Calculated properties

SrAu$_2$In$_2$ (Pnma) by r²SCAN => position of the reflectivity dip 410 nm, dip reflectivity R$_{dip}$ 45 %
BaAgF$_4$ (C2/c) by r²SCAN => effective DOS N$_v$ (T = 300 K) 2.1e+20 cm^-3, energy separation to the next valence band of the same spin 0.05 eV, energy distance to the opposite-spin VBM 0.83 eV